Simulation summary

crystal & symmetry & theory & result \\
\hline
Ca$_3$CrN$_4$ & Pbca & r2SCAN shifted to the HSE06 gap & refractive index in the long-wavelength limit 2.45; electronic part of the relative permittivity (ε$_{el}$) 5.99; optical constant n at 589 nm 2.67; Δn(λ → ∞) 0.065; birefringence value (Δn) at λ = 589 nm 0.080; direct optical absorption onset E$_{onset}$ at 1 μm⁻¹ 2.79 eV \\
Na$_4$SnTe$_4$ & P2$_1$2$_1$2$_1$ & r2SCAN+rVV10 shifted to the HSE06 gap & refractive index in the long-wavelength limit 2.49; electronic part of the relative permittivity (ε$_{el}$) 6.20; optical constant n at 589 nm 2.96; Δn(λ → ∞) 0.014; birefringence value (Δn) at λ = 589 nm 0.065; direct optical absorption onset E$_{onset}$ at 1 μm⁻¹ 2.07 eV \\
MgCd$_7$Te$_8$ & F$\bar{4}$3m & r2SCAN shifted to the HSE06 gap + SOC & refractive index in the long-wavelength limit 2.63; electronic part of the relative permittivity (ε$_{el}$) 6.90; optical constant n at 589 nm 2.92; direct optical absorption onset E$_{onset}$ at 1 μm⁻¹ 1.57 eV; calculated energy difference ΔE (absorption onset minus band gap) 0.07 eV; direct optical absorption onset E$_{onset}$ at 10 μm⁻¹ 2.81 eV \\
BaLa3Cr3TiO12 & Pmmm & r2SCAN+U shifted to the HSE06 gap & refractive index in the long-wavelength limit 2.26; electronic part of the relative permittivity (ε$_{el}$) 5.09; optical constant n at 589 nm 2.33; Δn(λ → ∞) 0.023; birefringence value (Δn) at λ = 589 nm 0.033; Abbe number 22 \\
BaCu(CO$_3$)F$_2$ & Pbcm & r2SCAN shifted to the HSE06 gap & refractive index in the long-wavelength limit 1.66; electronic part of the relative permittivity (ε$_{el}$) 2.77; optical constant n at 589 nm 1.68; Δn(λ → ∞) 0.144; birefringence value (Δn) at λ = 589 nm 0.163; Abbe number 45 \\
LaBiS$_3$ & P2$_1$/m & r2SCAN shifted to the HSE06 gap + SOC & refractive index in the long-wavelength limit 3.17; electronic part of the relative permittivity (ε$_{el}$) 10.0; optical constant n at 589 nm 3.84; Δn(λ → ∞) 0.070; birefringence value (Δn) at λ = 589 nm 0.135; direct optical absorption onset E$_{onset}$ at 1 μm⁻¹ 1.69 eV \\
Cd$_2$ClF$_3$ & Cmcm & r2SCAN shifted to the HSE06 gap & refractive index in the long-wavelength limit 1.65; electronic part of the relative permittivity (ε$_{el}$) 2.73; optical constant n at 589 nm 1.67; Δn(λ → ∞) 0.082; birefringence value (Δn) at λ = 589 nm 0.088; Abbe number 44 \\
Li6TlNbO6 & R-3m & r2SCAN shifted to the HSE06 gap + SOC & refractive index in the long-wavelength limit 2.12; electronic part of the relative permittivity (ε$_{el}$) 4.48; optical constant n at 589 nm 2.19; Δn(λ → ∞) 0.064; birefringence value (Δn) at λ = 589 nm 0.077; Abbe number 20 \\
RbSb$_2$S$_4$ & P$\bar{1}$ & r2SCAN+rVV10 shifted to the HSE06 gap & refractive index in the long-wavelength limit 2.73; electronic part of the relative permittivity (ε$_{el}$) 7.44; optical constant n at 589 nm 3.08; Δn(λ → ∞) 0.326; birefringence value (Δn) at λ = 589 nm 0.443; direct optical absorption onset E$_{onset}$ at 1 μm⁻¹ 2.44 eV \\
Ca$_2$LaNbO$_6$ & Pc & r2SCAN shifted to the HSE06 gap & refractive index in the long-wavelength limit 2.02; electronic part of the relative permittivity (ε$_{el}$) 4.09; optical constant n at 589 nm 2.07; Δn(λ → ∞) 0.038; birefringence value (Δn) at λ = 589 nm 0.041; Abbe number 33 \\
KPb2ScCl8 & P2/m & r2SCAN shifted to the HSE06 gap + SOC & refractive index in the long-wavelength limit 1.89; electronic part of the relative permittivity (ε$_{el}$) 3.58; optical constant n at 589 nm 1.95; Δn(λ → ∞) 0.043; birefringence value (Δn) at λ = 589 nm 0.044; Abbe number 20 \\
C$_7$H$_7$CeN$_2$O$_8$ & P$\bar{1}$ & r2SCAN+rVV10 shifted to the HSE06 gap & refractive index in the long-wavelength limit 1.75; electronic part of the relative permittivity (ε$_{el}$) 3.05; optical constant n at 589 nm 1.96; Δn(λ → ∞) 0.294; birefringence value (Δn) at λ = 589 nm 0.726; direct optical absorption onset E$_{onset}$ at 1 μm⁻¹ 2.26 eV \\